{"compound": "VWAl", "space_group": "No. 63", "method": "DFT-r2SCAN", "N(EF) [per eV per atom]": 0.37}
{"compound": "Ba2PtAs3", "space_group": "No. 69", "method": "r2SCAN+rVV10", "L*": 70, "a* value": 2, "CIELAB b*": -1, "CIELAB chroma C*": 2}
{"compound": "Th(AsO4)Cl", "space_group": "No. 12", "method": "DFT-r2SCAN", "abs(CQ) for As [MHz]": 46.1, "highest pure quadrupole resonance frequency of arsenic [MHz]": 24.1, "chlorine electric field gradient (Vzz) [×10²¹ V/m²]": 4.19, "electric field gradient asymmetry η at the chlorine nucleus": 0.57, "abs(CQ) for Cl [MHz]": 8.28, "highest pure quadrupole resonance frequency of chlorine [MHz]": 4.36}
{"compound": "DyAu2Al2", "space_group": "P4/nmm", "method": "DFT-r2SCAN", "real part of the dielectric constant at a wavelength of 633 nm": -6.1, "Im(ε) at 633 nm": 11}